Within DFT (r2SCAN), hexagonal YbIrAs (space group P-62m) is found to have a magnetic moment of 0.10 μB/atom. Within r²SCAN+U, Sc2V7O10 (space group P-1) is found to have a calculated least direct gap of 1.63 eV. Within r²SCAN+rVV10, SbAsP2Se6 (space group P1) is found to have a calculated band gap of 0.83 eV. orthorhombic EuB2O3F2 (space group Pnma) was studied in DFT (r2SCAN), where its volume equals 9.8 Å³/atom. Within hybrid DFT (HSE06), cubic magnesium hydride (space group Fd-3m) is found to have a calculated band gap of 5.49 eV. Within HSEsol, Ge3Te2S4 (space group Fdd2) is found to have a calculated least direct gap of 2.40 eV, a calculated band gap with spin-orbit coupling of 2.33 eV, a density of 3.30 g/cm³ and an energy above competing phases of 33 meV/atom. Within DFT (PBE), cubic Y2CoZn (space group Fm-3m) is found to have a magnetic moment of 0.14 μB/atom. rhombohedral Li5Nd4LuSe2S8 (space group R-3m) was studied in hybrid DFT (HSE06) (remark: 4f levels left out), where its calculated least direct gap equals 3.17 eV and its calculated band gap with spin-orbit coupling equals 2.04 eV. Within DFT (r2SCAN), orthorhombic YbMgSn (space group Pnma) is found to have a formation energy of -0.62 eV/atom. Lu2MgSe4 (space group Fd-3m) was studied in r²SCAN+rVV10, where its formation energy equals -1.92 eV/atom. tetragonal CsHgAsS4 (space group I-4) was studied in r²SCAN+rVV10, where its calculated band gap equals 2.11 eV. Within DFT (r2SCAN), cubic Na2PtBi (space group F-43m) is found to have a formation energy of -0.32 eV/atom. Within r²SCAN+rVV10, CrMnP8 (space group P1) is found to have a bulk modulus of 127 GPa. Within hybrid DFT (HSE06), triclinic Hf4Ta2O13 (space group P1) is found to have a volume of 10.5 Å³/atom. LaIrC2 (space group P41) was studied in DFT (r2SCAN), where its magnetic moment equals 0.00 μB/atom. orthorhombic LiMnVO4 (space group Cmcm) (gap: own, wavelength: 589, thickness: 500) was studied in r²SCAN+U with independent particles and r²SCAN+U's gap, where its electronic permittivity by independent particles equals 4.91. Rb2HgZnF6 (space group Fm-3m) was studied in DFT (r2SCAN), where its volume equals 16.0 Å³/atom. Within DFT (PBE), triclinic ordered BeGe0.6Si0.4N2 (space group P1) is found to have a formation energy of -0.81 eV/atom. When MnTe2 (Pa-3) is measured, the formation enthalpy is -125.6 kJ/mol, or -0.4339 eV/atom. orthorhombic manganese ditelluride (space group Pnnm) was studied in r²SCAN+rVV10, where its formation energy equals -0.38 eV/atom. hexagonal Ag6Ge (space group P63/m) was studied in r²SCAN+rVV10, where its shear modulus equals 22 GPa and its Young's modulus equals 63 GPa. Within DFT (PBE), cubic ErRh2Cd (space group Fm-3m) (remark: 4f moments left out) is found to have a magnetic moment of 0.00 μB/atom. Within r²SCAN+rVV10, rhombohedral La3ScSe6 (space group R-3c) is found to have a magnetic moment of 0.00 μB/atom. Within DFT (r2SCAN), tetragonal In2AlF5 (space group P4/mmm) is found to have a magnetic moment of 0.00 μB/atom. Within r²SCAN+U, rhombohedral CaMnO2 (space group R-3m) is found to have a magnetic moment of 0.00 μB/atom.